First-principles data

* PdAuSn6Bi2 [P2]: r2SCAN (remark: doubtful) DOS near EF (about ±0.2 eV) 0.361 states/eV per atom
* Pb4SSe3 [Pmm2]: GLLB-SC calculated band-gap energy 0.94 eV